Calculated properties

Na3PaF8 [I4/mmm] by r2SCAN => ω_max 543 1/cm, phonon band center 244 1/cm, equivalent Debye temperature for the first phonon frequency moment 467 K, largest gap in the vibrational density of states (VDOS) 15 1/cm, vibrational zero-point energy 45.3 meV atom⁻¹, constant-volume specific heat capacity at 298 K 0.580 kJ/(kg K)